Calculated properties

[r2SCAN+rVV10] cation-codoped polar orthorhombic HfO2 containing In (12.5% of cation sites) and Nb (12.5% of cation sites), σ = 0, Hf24In4Nb4O64 SQS (one configuration), monodomain, direction 1 = longest axis, direction 3 = +P defined from the fluorite structure (remark: not checked against measurements): piezoelectric constant d33 = -2.2 pm/V, piezoelectric constant d31 = -5.7 pm/V, piezoelectric constant d32 = -1.5 pm/V, piezoelectric constant d15 = -4.1 pm/V, piezoelectric constant d24 = 7.3 pm/V, piezoelectric constant d33,f of a clamped film (along c) = -4.15 pm/V
[DFT-LDA] polar orthorhombic (Pca21) HfO2 with Ce on 12.5% of the cation sites, with the dopants clustered on neighbouring sites, stress-free, Hf28Ce4O64 cell, single domain, axis 1 the long one and 3 along the polarization as counted from fluorite (remark: not checked against measurements): piezoelectric constant d33 = -3.1 pm/V, piezoelectric constant d31 = -0.9 pm/V, piezoelectric constant d32 = -1.7 pm/V, piezoelectric constant d15 = -0.7 pm/V, piezoelectric constant d24 = 7.9 pm/V, piezoelectric constant d33,f of a clamped film (along c) = -4.09 pm/V